{"compound": "dried amorphous SiO2, with strained, exposed Si and 1.4 free OH per nm²", "system": "surface Si atom (bonded to 3 O, and to Co of the adsorbate; 1.1 Å below the adsorbate-free surface's top heavy atom) beside reacted CoCp(CO)2 (inserted into a surface Si-O bond), coverage 0.69 per nm²", "method": "r2SCAN+rVV10", "remark": "one small patch, and a learned potential made the glass; the surface is metastable, as it has a lower form; other products may be lower", "shortest bond length Si-O [Å]": 1.65, "longest bond length Si-O [Å]": 1.68, "bond length Si-Co (to the adsorbate) [Å]": 2.22}